Computed values

clean (111) facet of Cu, reaction Mo(NtBu)2(NMe2)2 → C12H29MoN4* + H* (by C-H scission; Mo(NtBu)2(NMe2)2 = bis(tert-butylimido)bis(dimethylamido)molybdenum), in-plane cell area 1.48 nm², pressure of the gas 10 Pa by transition-state theory on rev-vdW-DF2//r²SCAN+rVV10 (remark: this method missed its lab check on sticking probabilities; assumes that the H is carried off) => log10 of the net rate per site in s⁻¹ at 150 °C, for this reaction in the absence of competing ones -1.5, log10 of the net rate per site in s⁻¹ at 250 °C, for this reaction in the absence of competing ones -2.1, log10 of the net rate per site in s⁻¹ at 350 °C, for this reaction in the absence of competing ones -2.5, log10 of the net rate per site in s⁻¹ at 450 °C, for this reaction in the absence of competing ones -2.8
amorphous Al2O3 with 7.2 OH per 100 Å² of surface, reaction O-[C6H12BO2]* + MoCl5 → O-MoCl4* + [C6H12BO2]Cl at a full inhibitor layer of pinacolborane (bound by HBpin + H* → BC6H12O2* + H2; 2.7 per nm²), less one molecule per cell,, in-plane cell area 1.11 nm², pressure of the gas 10 Pa by transition-state theory on rev-vdW-DF2//r²SCAN+rVV10 (remark: not checked against measurements; an unconfirmed saddle; one patch of a glass that a learned potential made; the slab has a lower form; with estimated vibrations) => log10 of the net rate per site in s⁻¹ at 250 °C, for this reaction in the absence of competing ones -0.7, log10 of the net rate per site in s⁻¹ at 400 °C, for this reaction in the absence of competing ones -0.8, log10 of the net rate per site in s⁻¹ at 550 °C, for this reaction in the absence of competing ones -0.9